Calculated properties

Within r²SCAN, AuVS2 in R3m is found to have a largest atomic moment of 1.54 μB, a magnetisation of 0.00 T, a size of the spin polarisation at Fermi level of 0.0 % and a lead of parallel spins over the best other order of -196 meV per magnetic atom.

EuRh₂In in #63 was studied in GGA-PBE, where its largest atomic moment equals 6.58 μB, its magnetisation equals 0.93 T, its size of the spin polarisation at Fermi level equals 51 % and its lead of parallel spins over the best other order equals 7 meV per magnetic atom.

Within r2SCAN+U, FeAuF₅ in #2 is found to have a largest atomic moment of 4.03 μB, a magnetisation of 0.00 T and a lead of parallel spins over the best other order of -26 meV per magnetic atom.

TiCl₃ in #190 was studied in r2SCAN+rVV10, where its largest atomic moment equals 0.56 μB, its magnetisation equals 0.00 T and its lead of parallel spins over the best other order equals -22 meV per magnetic atom.